gas-phase silylation WH2Cp2 + SiH2Cl2 → WH(SiHCl2)Cp2 + H2 | transition-state theory with Eckart tunneling on ωB97M-V//ωB97X-D3(BJ) (remark: not checked against measurements) | common logarithm of the high-pressure limiting rate coefficient in cm³ molecule⁻¹ s⁻¹ at 100 °C -35.4 | common logarithm of the high-pressure limiting rate coefficient in cm³ molecule⁻¹ s⁻¹ at 200 °C -31.3 | common logarithm of the high-pressure limiting rate coefficient in cm³ molecule⁻¹ s⁻¹ at 300 °C -28.5 | common logarithm of the high-pressure limiting rate coefficient in cm³ molecule⁻¹ s⁻¹ at 400 °C -26.5
the gas-phase oxidative addition Pt(CH3)2 + CH3CH2I → Pt(C2H5)(CH3)2I | transition-state theory with Eckart tunneling on CCSD(T)//ωB97X-D3(BJ) (remark: the same calculation in ωB97M-V missed its lab check on rates; overstated, as the saddle lies below the reactants; may be far slower at low pressure; backside and radical paths weren't searched; its basis overbinds saddles with such heavy atoms, so the barrier is probably too low) | common logarithm of the high-pressure limiting rate coefficient in cm³ molecule⁻¹ s⁻¹ at 100 °C -11.0 | common logarithm of the high-pressure limiting rate coefficient in cm³ molecule⁻¹ s⁻¹ at 200 °C -11.9 | common logarithm of the high-pressure limiting rate coefficient in cm³ molecule⁻¹ s⁻¹ at 300 °C -12.5 | common logarithm of the high-pressure limiting rate coefficient in cm³ molecule⁻¹ s⁻¹ at 400 °C -12.8
the gas-phase reaction HfI4 + Si(OCH3)(OSiH3)3 → Hf(CH3O)I3 + SiI(OSiH3)3, second reactant: a molecular model of a methoxy group; surface modeled: silica | transition-state theory with Eckart tunneling on PBE0-D3(BJ)//ωB97X-D3(BJ) (remark: not checked against measurements; another of the model's groups binds in the highest saddle, which may lie too low; overstated, as the saddle lies below the reactants) | common logarithm of the high-pressure limiting rate coefficient in cm³ molecule⁻¹ s⁻¹ at 100 °C -19.3 | common logarithm of the high-pressure limiting rate coefficient in cm³ molecule⁻¹ s⁻¹ at 200 °C -19.0 | common logarithm of the high-pressure limiting rate coefficient in cm³ molecule⁻¹ s⁻¹ at 300 °C -18.7 | common logarithm of the high-pressure limiting rate coefficient in cm³ molecule⁻¹ s⁻¹ at 400 °C -18.4
gas-phase reaction HfCpCl3 + Si(OSiH3)3 → HfCpCl2 + SiCl(OSiH3)3, second reactant: a molecular model of an E′ centre, which is a threefold Si with an unpaired electron; surface modeled: silica | transition-state theory with Eckart tunneling on r2SCAN-D4//ωB97X-D3(BJ) (remark: not checked against measurements; overstated, as the saddle lies below the reactants; strong spin-orbit coupling is left out) | common logarithm of the high-pressure limiting rate coefficient in cm³ molecule⁻¹ s⁻¹ at 100 °C -19.1 | common logarithm of the high-pressure limiting rate coefficient in cm³ molecule⁻¹ s⁻¹ at 200 °C -18.7 | common logarithm of the high-pressure limiting rate coefficient in cm³ molecule⁻¹ s⁻¹ at 300 °C -18.5 | common logarithm of the high-pressure limiting rate coefficient in cm³ molecule⁻¹ s⁻¹ at 400 °C -18.2
gas-phase reaction HfCpCl3 + SiH3NHSiH3 → Hf(N(SiH3)2)Cl3 + CpH, second reactant: a molecular model of an imide bridge; surface modeled: silicon nitride | transition-state theory with Eckart tunneling on r2SCAN-D4//ωB97X-D3(BJ) (remark: not checked against measurements; another of the model's groups binds in the highest saddle, which may lie too low) | common logarithm of the high-pressure limiting rate coefficient in cm³ molecule⁻¹ s⁻¹ at 100 °C -31.0 | common logarithm of the high-pressure limiting rate coefficient in cm³ molecule⁻¹ s⁻¹ at 200 °C -28.1 | common logarithm of the high-pressure limiting rate coefficient in cm³ molecule⁻¹ s⁻¹ at 300 °C -26.0 | common logarithm of the high-pressure limiting rate coefficient in cm³ molecule⁻¹ s⁻¹ at 400 °C -24.5
the gas-phase oxidative addition Ru(Me-amd)2(CO) + HCl → RuH(Me-amd)2Cl(CO), Me-amd: N,N'-dimethylacetamidinate | transition-state theory with Eckart tunneling on PBE0-D3(BJ)//ωB97X-D3(BJ) (remark: the same calculation in ωB97M-V missed its lab check on rates; part of the path wasn't followed, so the barrier may be higher; one step's saddle wasn't found in DFT; overstated, as the saddle lies below the reactants; may be far slower at low pressure) | common logarithm of the high-pressure limiting rate coefficient in cm³ molecule⁻¹ s⁻¹ at 100 °C -11.3 | common logarithm of the high-pressure limiting rate coefficient in cm³ molecule⁻¹ s⁻¹ at 200 °C -11.6 | common logarithm of the high-pressure limiting rate coefficient in cm³ molecule⁻¹ s⁻¹ at 300 °C -11.8 | common logarithm of the high-pressure limiting rate coefficient in cm³ molecule⁻¹ s⁻¹ at 400 °C -11.9
the gas-phase oxidative addition Ru(CO)3 + N2H4 → Ru(NH2)2(CO)3 | transition-state theory with Eckart tunneling on CCSD(T)//ωB97X-D3(BJ) (remark: the same calculation in ωB97M-V missed its lab check on rates; spin-contaminated; a lower saddle may exist; may be far slower at low pressure; its basis overbinds saddles with such heavy atoms, so the barrier is probably too low) | common logarithm of the high-pressure limiting rate coefficient in cm³ molecule⁻¹ s⁻¹ at 100 °C -11.6 | common logarithm of the high-pressure limiting rate coefficient in cm³ molecule⁻¹ s⁻¹ at 200 °C -12.3 | common logarithm of the high-pressure limiting rate coefficient in cm³ molecule⁻¹ s⁻¹ at 300 °C -12.7 | common logarithm of the high-pressure limiting rate coefficient in cm³ molecule⁻¹ s⁻¹ at 400 °C -12.9
formation of Mo(HCOO)(OH)F2 from MoO2F2 and HCHO via gas-phase addition | transition-state theory with Eckart tunneling on PBE0-D3(BJ)//ωB97X-D3(BJ) (remark: not checked against measurements; needs a change of spin, so may be far slower; may be far slower at low pressure) | log10 of the HPL rate coefficient (cm³ molecule⁻¹ s⁻¹) on the singlet PES at 100 °C -37.5 | log10 of the HPL rate coefficient (cm³ molecule⁻¹ s⁻¹) on the singlet PES at 200 °C -33.2 | log10 of the HPL rate coefficient (cm³ molecule⁻¹ s⁻¹) on the singlet PES at 300 °C -30.2 | log10 of the HPL rate coefficient (cm³ molecule⁻¹ s⁻¹) on the singlet PES at 400 °C -28.0
the gas-phase protolysis MoOF4 + HI → MoOF3I + HF | transition-state theory with Eckart tunneling on PBE0-D3(BJ)//ωB97X-D3(BJ) (remark: the same calculation in ωB97M-V missed its lab check on rates; part of the path wasn't followed, so the barrier may be higher) | common logarithm of the high-pressure limiting rate coefficient in cm³ molecule⁻¹ s⁻¹ at 100 °C -20.5 | common logarithm of the high-pressure limiting rate coefficient in cm³ molecule⁻¹ s⁻¹ at 200 °C -19.0 | common logarithm of the high-pressure limiting rate coefficient in cm³ molecule⁻¹ s⁻¹ at 300 °C -17.9 | common logarithm of the high-pressure limiting rate coefficient in cm³ molecule⁻¹ s⁻¹ at 400 °C -17.1
gas-phase reaction MoOF4 + SiH(OSiH3)3 → MoO(Si(OSiH3)3)F3 + HF, second reactant: a molecular model of a hydride; surface modeled: silica | transition-state theory with Eckart tunneling on ωB97M-V//ωB97X-D3(BJ) (remark: not checked against measurements; another of the model's groups binds in the highest saddle, which may lie too low) | common logarithm of the high-pressure limiting rate coefficient in cm³ molecule⁻¹ s⁻¹ at 100 °C -38.6 | common logarithm of the high-pressure limiting rate coefficient in cm³ molecule⁻¹ s⁻¹ at 200 °C -33.7 | common logarithm of the high-pressure limiting rate coefficient in cm³ molecule⁻¹ s⁻¹ at 300 °C -30.5 | common logarithm of the high-pressure limiting rate coefficient in cm³ molecule⁻¹ s⁻¹ at 400 °C -28.1
the gas-phase ligand exchange WO2Cl2 + Zn(C2H5)2 → WO2(C2H5)Cl + Zn(C2H5)Cl | transition-state theory with Eckart tunneling on PW6B95-D3(BJ)//ωB97X-D3(BJ) (remark: not checked against measurements; overstated, as the saddle lies below the reactants) | common logarithm of the high-pressure limiting rate coefficient in cm³ molecule⁻¹ s⁻¹ at 100 °C -15.1 | common logarithm of the high-pressure limiting rate coefficient in cm³ molecule⁻¹ s⁻¹ at 200 °C -15.2 | common logarithm of the high-pressure limiting rate coefficient in cm³ molecule⁻¹ s⁻¹ at 300 °C -15.3 | common logarithm of the high-pressure limiting rate coefficient in cm³ molecule⁻¹ s⁻¹ at 400 °C -15.4
gas-phase ligand exchange between MoF6 and Al(CH3)3 to form Mo(CH3)F5 and Al(CH3)2F | transition-state theory with Eckart tunneling on PW6B95-D3(BJ)//ωB97X-D3(BJ) (remark: not checked against measurements) | common logarithm of the high-pressure limiting rate coefficient in cm³ molecule⁻¹ s⁻¹ at 100 °C -14.3 | common logarithm of the high-pressure limiting rate coefficient in cm³ molecule⁻¹ s⁻¹ at 200 °C -14.3 | common logarithm of the high-pressure limiting rate coefficient in cm³ molecule⁻¹ s⁻¹ at 300 °C -14.2 | common logarithm of the high-pressure limiting rate coefficient in cm³ molecule⁻¹ s⁻¹ at 400 °C -14.2
gas-phase reaction HfCpCl3 + Si(OH)(CH3)(OSiH3)2 → Hf(OSi(CH3)(OSiH3)2)CpCl2 + HCl, second reactant: a molecular model of a silanol beside a methyl; surface modeled: a low-k organosilicate | transition-state theory with Eckart tunneling on r2SCAN-D4//ωB97X-D3(BJ) (remark: not checked against measurements; overstated, as the saddle lies below the reactants) | common logarithm of the high-pressure limiting rate coefficient in cm³ molecule⁻¹ s⁻¹ at 100 °C -16.9 | common logarithm of the high-pressure limiting rate coefficient in cm³ molecule⁻¹ s⁻¹ at 200 °C -17.2 | common logarithm of the high-pressure limiting rate coefficient in cm³ molecule⁻¹ s⁻¹ at 300 °C -17.3 | common logarithm of the high-pressure limiting rate coefficient in cm³ molecule⁻¹ s⁻¹ at 400 °C -17.3
gas-phase ligand exchange between SiH2I2 and BH3 to form SiH3I and BH2I | transition-state theory with Eckart tunneling on ωB97M-V//ωB97X-D3(BJ) (remark: not checked against measurements) | common logarithm of the high-pressure limiting rate coefficient in cm³ molecule⁻¹ s⁻¹ at 100 °C -19.9 | common logarithm of the high-pressure limiting rate coefficient in cm³ molecule⁻¹ s⁻¹ at 200 °C -18.5 | common logarithm of the high-pressure limiting rate coefficient in cm³ molecule⁻¹ s⁻¹ at 300 °C -17.6 | common logarithm of the high-pressure limiting rate coefficient in cm³ molecule⁻¹ s⁻¹ at 400 °C -16.9
the gas-phase reaction Si(CH3)2(N(CH3)2)2 + SiH(OSiH3)3 → SiH(CH3)2(N(CH3)2) + Si(OSiH3)3(N(CH3)2), second reactant: a molecular model of a hydride; surface modeled: silica | transition-state theory with Eckart tunneling on PBE0-D3(BJ)//ωB97X-D3(BJ) (remark: not checked against measurements) | common logarithm of the high-pressure limiting rate coefficient in cm³ molecule⁻¹ s⁻¹ at 100 °C -30.7 | common logarithm of the high-pressure limiting rate coefficient in cm³ molecule⁻¹ s⁻¹ at 200 °C -27.9 | common logarithm of the high-pressure limiting rate coefficient in cm³ molecule⁻¹ s⁻¹ at 300 °C -26.0 | common logarithm of the high-pressure limiting rate coefficient in cm³ molecule⁻¹ s⁻¹ at 400 °C -24.7
gas-phase reaction HfCp2Cl2 + Si(OH)2(OSiH3)2 → Hf(OSi(OH)(OSiH3)2)Cp2Cl + HCl, second reactant: a molecular model of a geminal silanol; surface modeled: silica | transition-state theory with Eckart tunneling on PBE0-D3(BJ)//ωB97X-D3(BJ) (remark: not checked against measurements; overstated, as the saddle lies below the reactants) | common logarithm of the high-pressure limiting rate coefficient in cm³ molecule⁻¹ s⁻¹ at 100 °C -16.5 | common logarithm of the high-pressure limiting rate coefficient in cm³ molecule⁻¹ s⁻¹ at 200 °C -16.8 | common logarithm of the high-pressure limiting rate coefficient in cm³ molecule⁻¹ s⁻¹ at 300 °C -17.1 | common logarithm of the high-pressure limiting rate coefficient in cm³ molecule⁻¹ s⁻¹ at 400 °C -17.2